Computed values

We ran PBEsol ΔSCF on r2SCAN geometries on Ge_Zn in zinc blende ZnS [F-43m, #216] (charge 0, atom: S with 3 Zn at 2.31 to 2.32 Å and 1 Ge at 2.57 Å, 2.6 Å from the defect) (remark: such values missed their lab check, which had only other elements) and found that its change in sulfur 2p binding energy from its perfect-crystal value is -0.37 eV.